First-principles data

Al-substituted polar orthorhombic Hf0.5Zr0.5O2 with Al on 6.25% of cation sites and 1.56% of the O sites vacant to compensate it, (001) film, +1% biaxial strain, Hf15Zr15Al2O63 SQS cell, homogeneous polarization switching via the tetragonal phase / r²SCAN+rVV10 (remark: the tetragonal structure is distorted) / mean anion travel with respect to the cation sublattice: 0.439 angstrom / path-averaged effective charge of an anion: -1.92 e
polar orthorhombic (Pca21) HfO2 with Nd on 6.25% of the cation sites and compensating vacancies on 1.56% of the O sites, (001) film at -2% biaxial strain, one quasi-random Hf30Nd2O63 cell, uniform polarization reversal with the polar and spacer layers swapping roles / r²SCAN+rVV10 / mean anion travel with respect to the cation sublattice: 0.570 angstrom / path-averaged effective charge of an anion: -2.02 e
polar orthorhombic (Pca21) HfO2 with Sr on 6.25% of the cation sites and compensating vacancies on 3.12% of the O sites, (001) film at 0% biaxial strain, one quasi-random Hf30Sr2O62 cell, uniform polarization reversal with oxygen crossing the cation planes, through Pbcm / r²SCAN+rVV10 / mean anion travel with respect to the cation sublattice: 0.676 angstrom / path-averaged effective charge of an anion: -2.02 e
HfO2 (polar orthorhombic, No. 29) doped with Si and Ce on 3.12% and 3.12% of the cation sites respectively, zero external stress, single Hf30SiCeO64 SQS cell, concerted ferroelectric switching via tetragonal geometry / r²SCAN+rVV10 (remark: the tetragonal structure is distorted) / mean anion travel with respect to the cation sublattice: 0.523 angstrom / path-averaged effective charge of an anion: -1.93 e
polar orthorhombic (Pca21) Hf0.5Zr0.5O2, film orientation (101), biaxial strain -1%, one Hf16Zr16O64 SQS, switching path: uniform, via Pbcm, oxygen through the cation planes / r²SCAN+rVV10 / mean anion travel with respect to the cation sublattice: 0.675 angstrom / path-averaged effective charge of an anion: -2.03 e
Li/Hf co-substituted wurtzite AlN with cation-site fractions of 4.17% Li and 8.33% Hf, no applied stress, one quasirandom Al42Hf4Li2N48 supercell, single-domain homogeneous reversal by way of the h-BN-type structure / r²SCAN+rVV10 / mean anion travel with respect to the cation sublattice: 1.157 angstrom / path-averaged effective charge of an anion: -2.97 e
La-substituted polar orthorhombic ZrO2 with La on 6.25% of cation sites and 1.56% of the O sites vacant to compensate it, uniform switching with polar-spacer interchange, (001) film, ε_biax = -1%, one quasirandom Zr30La2O63 cell / r²SCAN+rVV10 / mean anion travel with respect to the cation sublattice: 0.510 angstrom / path-averaged effective charge of an anion: -2.01 e
polar orthorhombic (Pca21) HfO2 with Sr on 6.25% of the cation sites and W on 6.25% of the cation sites, stress-free, one quasi-random Hf28Sr2W2O64 cell, uniform polarization reversal with oxygen crossing the cation planes, through Pbcm / r²SCAN+rVV10 / mean anion travel with respect to the cation sublattice: 0.709 angstrom / path-averaged effective charge of an anion: -2.03 e
Hf0.5Zr0.5O2, polar orthorhombic Pca21 structure, O sublattice 1.56% vacant with no charge compensation, uniform switching with polar-spacer interchange, (111) film, ε_biax = -2%, one quasirandom Hf16Zr16O63 cell / r²SCAN+rVV10 / mean anion travel with respect to the cation sublattice: 0.603 angstrom / path-averaged effective charge of an anion: -1.99 e
ZrO2 (polar orthorhombic, No. 29) doped with Sr and Mo on 3.12% and 3.12% of the cation sites respectively, zero external stress, single Zr30SrMoO64 SQS cell, concerted ferroelectric switching via tetragonal geometry / r²SCAN+rVV10 / mean anion travel with respect to the cation sublattice: 0.564 angstrom / path-averaged effective charge of an anion: -1.97 e
Li/P co-substituted wurtzite GaN with cation-site fractions of 8.33% Li and 8.33% P, no applied stress, one quasirandom Ga40Li4P4N48 supercell, single-domain homogeneous reversal by way of the h-BN-type structure / r²SCAN+rVV10 / mean anion travel with respect to the cation sublattice: 1.257 angstrom / path-averaged effective charge of an anion: -3.01 e
Y-substituted polar orthorhombic HfO2 with Y on 12.5% of cation sites and 3.12% of the O sites vacant to compensate it, uniform switching with polar-spacer interchange, (001) film, ε_biax = 0%, one quasirandom Hf28Y4O62 cell / r²SCAN+rVV10 / mean anion travel with respect to the cation sublattice: 0.473 angstrom / path-averaged effective charge of an anion: -1.97 e
Y,Ti-codoped polar orthorhombic (Pca2_1) HfO2 with Y on 12.5% and Ti on 6.25% of the cation sites and compensating vacancies on 3.12% of the O sites, at zero stress, one Hf26Y4Ti2O62 SQS realization, spatially uniform switching, roles of polar and spacer layers exchanged / r²SCAN+rVV10 (remark: the polar phase is strongly distorted) / mean anion travel with respect to the cation sublattice: 0.447 angstrom / path-averaged effective charge of an anion: -1.95 e
Pca21 ZrO2 with Se replacing 3.12% of the anions, Zr32O62Se2 cell, zero applied stress, homogeneous P reversal with polar → spacer and spacer → polar layer transformation / r²SCAN+rVV10 / mean anion travel with respect to the cation sublattice: 0.636 angstrom / path-averaged effective charge of an anion: -1.97 e
Mg/Ge co-substituted wurtzite AlN with cation-site fractions of 16.7% Mg and 16.7% Ge, no applied stress, one quasirandom Al32Mg8Ge8N48 supercell, single-domain homogeneous reversal by way of the h-BN-type structure / r²SCAN+rVV10 / mean anion travel with respect to the cation sublattice: 1.199 angstrom / path-averaged effective charge of an anion: -2.99 e
Er-substituted polar orthorhombic HfO2 with Er on 6.25% of cation sites and 1.56% of the O sites vacant to compensate it, film orientation (111), biaxial strain +2%, one Hf30Er2O63 SQS, switching path: uniform, via Pbcm, oxygen through the cation planes / r²SCAN+rVV10 / mean anion travel with respect to the cation sublattice: 0.753 angstrom / path-averaged effective charge of an anion: -2.03 e